Computed values

r2SCAN meta-GGA gives the (0001) surface of Ta3HgC2S2 (space group R-3m) a surface energy γ of 0.13 J/m².

r²SCAN+rVV10 gives the N3Sc4Si(20-21) surface (space group P6_3/mmc, hexagonal) a surface energy γ of 2.09 J/m².

r²SCAN+rVV10 predicts that the NaNbS6(11-1) surface (space group Cc, monoclinic) (remark: perhaps lowered by a distortion) has a surface energy γ of 0.27 J/m².

r2SCAN meta-GGA gives the BCsO2(10-11) surface (space group R-3c, rhombohedral) a surface energy γ of 0.22 J/m².

r2SCAN meta-GGA gives the BFe3Ga(001) surface (space group C2/m, monoclinic) a surface energy γ of 1.07 J/m².

r2SCAN meta-GGA predicts that the ordered Hf0.5Zr0.5O2(201) surface (space group Pban, orthorhombic) has a surface energy γ of 1.55 J/m².

r²SCAN+rVV10 predicts that the Br12Hf2SiZr4(100) surface (space group P-1, triclinic) has a surface energy γ of 0.22 J/m².

r2SCAN meta-GGA gives the (11-23) surface of GeSi (space group R-3m) a surface energy γ of 1.40 J/m².

r2SCAN meta-GGA predicts that the Ge3Sc2Zr(113) surface (space group Cmcm, orthorhombic) has a surface energy γ of 1.17 J/m².

r2SCAN meta-GGA predicts that the GaInO6Te(2-1-14) surface (space group P-31c, trigonal) has a surface energy γ of 1.33 J/m².

r2SCAN meta-GGA predicts that the (10-14) surface of ZrTiC2 (space group R-3m) has a surface energy γ of 1.67 J/m².

r2SCAN meta-GGA gives the BeCdO2(010) surface (space group Pna2_1, orthorhombic) a surface energy γ of 1.02 J/m².

r2SCAN meta-GGA predicts that the Al4O12ScY3(12-1) surface (space group Pm, monoclinic) has a surface energy γ of 1.61 J/m².

r2SCAN meta-GGA gives the FeGe2Th(11-2) surface (space group P2_1/m, monoclinic) a surface energy γ of 1.05 J/m².

r2SCAN meta-GGA predicts that the CLiSc(111) surface (space group F-43m, cubic) (remark: may be polar) has a surface energy γ of 1.51 J/m².

r2SCAN meta-GGA gives the (107) surface of Fe5Co4 (space group I4/mmm) a surface energy γ of 2.77 J/m².